Calculated properties

We ran r²SCAN+SOC on a neutral Pd-on-In antisite in RhPdIn2 (P4/mmm) (32-atom cell, from the pure elements) (remark: doubtful: it includes the strain energy of another functional's geometry) and found that its defect formation energy is 0.27 eV. When a neutral vacant Cd site (Va_Cd) (next to 1 S and 3 Se) in Cd2Zn3S3Se2 (Cm, #8) (30-atom cell, from the pure elements) is calculated with PET-OMat-S (machine-learned potential), the defect formation energy is 2.45 eV. We ran vdW-DF-cx on neutral H at an interstitial site (H_i) in AgCuO2 (P63/mmc, #194) (32-atom cell, from the pure elements) (remark: doubtful: it includes the strain energy of another functional's geometry) and found that its defect formation energy is -0.49 eV. When a neutral vacant Pt site (Va_Pt) in Pt2AuCu9 (P4/mmm, #123) (48-atom cell, from the pure elements) is calculated with HSE06 hybrid DFT (remark: doubtful: it includes the strain energy of another functional's geometry), the defect formation energy is 2.02 eV. We ran MACE-MPA-0 (machine-learned potential) on a neutral O interstitial in AgIn4AlSe8 (P-42m) (28-atom cell, from the pure elements) and found that its defect formation energy is -1.24 eV. We ran r²SCAN+D3(BJ)-ATM on a neutral vacant In site (Va_In) (site 2 of 2) in ZnIn2TiO6 (R3, #146) (40-atom cell, from the pure elements) and found that its defect formation energy is 8.45 eV. When a neutral Te-on-Ag antisite in AgTl3Te2 (P21/c) (24-atom cell, from the pure elements) is calculated with DFT (PBEsol), the defect formation energy is 0.87 eV. We ran PBEsol+D3 on a neutral Al interstitial in In4GaAlAs6 (Pm) (24-atom cell, from the pure elements) (remark: doubtful: it includes the strain energy of another functional's geometry) and found that its defect formation energy is 1.67 eV. We ran MACE-MPA-0 (machine-learned potential) on a neutral Al vacancy (site 3 of 5) in GaAl5N4P2 (Cm) (24-atom cell, from the pure elements) and found that its defect formation energy is 3.84 eV. We ran DFT (PBEsol) on a neutral vacant O site (Va_O) (next to 2 H) in H2NiSeO5 (C2/c, #15) (36-atom cell, from the pure elements) and found that its defect formation energy is 4.26 eV. We ran r2SCAN meta-GGA on a neutral Rh-on-Ga antisite (Rh_Ga) in RhPt2Ga2 (P-3m1, #164) (45-atom cell, from the pure elements) and found that its defect formation energy is 3.05 eV. When a neutral Al-on-La antisite (site 1 of 4) in La9AlSn2 (P4/mmm) (24-atom cell, from the pure elements) is calculated with DFT (PBEsol), the defect formation energy is -0.34 eV. We ran HSE06 hybrid DFT on a neutral Zn-on-Rh antisite (Zn_Rh) in Ca2Rh3Zn (R-3m, #166) (24-atom cell, from the pure elements) (remark: doubtful: it includes the strain energy of another functional's geometry) and found that its defect formation energy is -0.12 eV. When a neutral vacant Zr site (Va_Zr) (site 1 of 5) in ScZr12Al3 (P4/mmm, #123) (32-atom cell, from the pure elements) is calculated with DFT (PBEsol), the defect formation energy is 2.23 eV. We ran PET-OMat-S+D3(BJ) (machine-learned potential) on a neutral Hg vacancy in BeCdHgS3 (P3m1) (24-atom cell, from the pure elements) and found that its defect formation energy is 1.95 eV. We ran r2SCAN meta-GGA on a neutral vacant Nb site (Va_Nb) in Nb3Ru (Pm-3n, #223) (32-atom cell, Ru-rich) and found that its defect formation energy is 3.09 eV. When a neutral Pt-on-Zr antisite in ZrPtSSe3 (Pm) (24-atom cell, from the pure elements) is calculated with rVV10, the defect formation energy is 3.03 eV. We ran r2SCAN meta-GGA on a neutral Ga-on-As antisite (Ga_As) (site 5 of 6) in Ga3Al2BAs6 (P3m1, #156) (48-atom cell, from the pure elements) (remark: doubtful) and found that its defect formation energy is 1.88 eV. We ran HSE06 hybrid DFT on a neutral Rh-on-Ga antisite (Rh_Ga) in Mg3RhPd2Ga3 (P-62m, #189) (27-atom cell, from the pure elements) (remark: doubtful: it includes the strain energy of another functional's geometry) and found that its defect formation energy is 0.73 eV. When a neutral vacant Nb site (Va_Nb) (site 1 of 3) in Nb3WV2C6 (Pm, #6) (24-atom cell, from the pure elements) is calculated with r2SCAN meta-GGA, the defect formation energy is 4.28 eV. When a neutral O vacancy (site 2 of 3) in BaTiO3 (C2/m) (30-atom cell, from the pure elements) is calculated with r²SCAN+rVV10 (remark: doubtful: it includes the strain energy of another functional's geometry), the defect formation energy is 6.09 eV. When a neutral vacant In site (Va_In) (next to 1 N) in In5NP4 (I-4, #82) (30-atom cell, from the pure elements) is calculated with N12 (remark: doubtful: it includes the strain energy of another functional's geometry), the defect formation energy is 3.36 eV. We ran r2SCAN meta-GGA on a neutral vacant Pd site (Va_Pd) in V6RuPd (Pm-3, #200) (32-atom cell, from the pure elements) and found that its defect formation energy is 4.19 eV. When a neutral Mg-on-Ir antisite (site 2 of 2) in Mg3Ir2ZnSi2 (P3m1) (32-atom cell, from the pure elements) is calculated with PET-MAD-S 1.6 (machine-learned potential), the defect formation energy is 3.55 eV.